First-principles data

rocksalt MgO with 4 Mg replaced by Ba in a supercell of 16 formula units, one special quasirandom structure, stress-free, space group P1, pseudo-cubic axes ordered a ≤ b ≤ c by LDA (remark: not checked against measurements; the rock-salt cell is probably only metastable; the rock-salt cell is partly reconstructed) → maximum deviation from 90° of the angles between lattice vectors 5.2 degrees